Formula & Symmetry & Case & Theory & Remark & Result & experiment \\
\hline
Hf$_{2}$N$_{6}$Nb$_{2}$TiZr & C2, no. 5 & - & DFT-LDA & - & density of electronic states g(E) within roughly 0.4 eV on either side of the Fermi level 0.358 states/eV per atom & - \\
H$_{4}$Li$_{2}$Pd & I4/mmm, no. 139 & (101)-oriented surface, 11.0 Å thick film & GGA-PBEsol & - & IP 5.62 eV & - \\
TiW$_{4}$ & C2/m, no. 12 & (100)-oriented surface, 12.9 Å thick film & WC & doubtful: it includes the strain energy of another functional's geometry & γ$_{surf}$ 3.63 J/m^2 & - \\
SrAu2As2 & P4/nmm & (100) surface, 4.5 Å film & revPBE+D3(BJ) & - & density of electronic states g(E) within roughly 0.2 eV on either side of the Fermi level 0.434 states/eV per atom & - \\
rutile SnO2 & P42/mnm & (100) surface, 11.9 Å film & r²SCAN & - & IP 8.45 eV & SnO2 (P42/mnm): ionisation energy 7.9 eV (valence band maximum relative to vacuum) \\
HT-lithium cobalt oxide & - & neutral vacant O site, 28-atom supercell, referenced to the pure elements & vdW-DF-C09 & doubtful: it includes the strain energy of another functional's geometry & formation energy E$_{f}$ 3.88 eV & - \\
Mg$_{4}$O$_{5}$Zn & C2/m, no. 12 & - & GGA-PBE & doubtful: it includes the strain energy of another functional's geometry & heat of formation -2.47 eV/atom & - \\
CuBiS2 & Pnma & - & DFT-LDA & - & theoretical band gap 0.36 eV & band gap 1.65 eV (approximate value) \\
MgPb & R-3m & (10-10) surface, 9.3 Å film & GGA-PBE & - & WF 3.68 eV & - \\
zinc tin nitride (ZnSnN$_{2}$) & R3m, no. 160 & substitutional Ag impurity at the Zn site, 1 of 7 replaced & DFT-LDA & doubtful: the moment doesn't fit the electron count, so bands are partly filled on this k-mesh & total magnetic moment per cell 0.632 μB; largest on-site spin moment 0.127 μB & - \\
ILiNiO$_{6}$ & P312, no. 149 & (11$\bar{2}$0)-oriented surface, 7.5 Å thick film & GGA-PBE & - & average nearest-neighbor distance 1.866 Å; film thickness (nucleus to nucleus) 7.827 Å; shortest interatomic distance 1.712 Å & - \\
Cd$_{2}$HgS$_{3}$ & Cmc2$_{1}$, no. 36 & - & r²SCAN & - & average nearest-neighbor distance around Hg (CN = 4) 2.569 Å & - \\
As$_{4}$Ga$_{2}$In$_{3}$P & Imm2, no. 44 & - & PET-OMAD-S (machine-learned potential) & - & G$_{VRH}$ 28.99 GPa; Young's modulus E in the Hill approximation 74.75 GPa; VRH Poisson's ratio 0.289; Vickers hardness (empirical model) 4.377 GPa; longitudinal wave velocity of the polycrystalline aggregate 4.285 km/s; polycrystalline transverse sound velocity 2.333 km/s & - \\
nickel monosilicide (NiSi) & Pmmn, no. 59 & (010)-oriented surface, 11.4 Å thick film & GGA-PBEsol & - & WF 4.97 eV & NiSi (Pnma): work function 4.82 eV \\
RhCu3Al8 & C2 & neutral Al vacancy (site 4 of 4), 36-atom cell, from the pure elements & GGA-PBE & - & formation energy E$_{f}$ 1.70 eV & - \\
K$_{2}$NbO$_{6}$Sb & Amm2, no. 38 & substitutional N impurity at the O site (next to 2 Nb), x_N = 8.33% & PBE0 & - & total magnetic moment per cell 1.002 μB; largest on-site spin moment 0.592 μB & - \\
In$_{6}$SSe$_{3}$Te$_{2}$ & Cm, no. 8 & - & PBE+D3(BJ) & - & volume per atom 30.7 Å3/atom & - \\
cesium triiodide (CsI$_{3}$) & Pnma, no. 62 & substitutional Se impurity at the I site (4-fold site), 1 of 24 replaced & GGA-PBE & - & total magnetic moment per cell 1 μB; largest on-site spin moment 0.151 μB & - \\
D022 Pd$_{3}$Ta & I4/mmm, no. 139 & (100)-oriented surface, 3.9 Å thick film & r2SCAN+rVV10 & - & WF 4.98 eV & - \\
SnSiGe2 & R3m & - & LAK & - & density of electronic states g(E) within roughly 0.4 eV on either side of the Fermi level 0.039 states/eV per atom & - \\
GaIn$_{4}$P$_{5}$ & R3m, no. 160 & - & PBE+D3 & doubtful: it includes the strain energy of another functional's geometry & heat of formation -0.26 eV/atom & - \\
CdS$_{3}$Zn$_{2}$ & R3, no. 146 & substitutional Cl impurity at the S site (site 4 of 4), 1 of 12 replaced & GGA-PBE & - & substitution energy 1.23 eV & - \\
Li4SiGeO6 & Cm & - & optB86b-vdW & doubtful: it includes the strain energy of another functional's geometry & E$_{mix}$ (ref. Li$_{2}$GeO$_{3}$ and Li$_{2}$SiO$_{3}$, both Cmc21) 3.272 meV/atom & - \\
ilmenite-type lithium niobate & R$\bar{3}$, no. 148 & substitutional N impurity at the O site, 1 of 24 replaced & GGA-PBEsol & - & theoretical widest gap in the density of states around E$_{F}$ 2.677 eV; theoretical gap between the highest occupied and lowest unoccupied levels 0.640 eV & undoped LiNbO3 (R3c): optical gap 3.68 eV (direct, stoichiometric composition) \\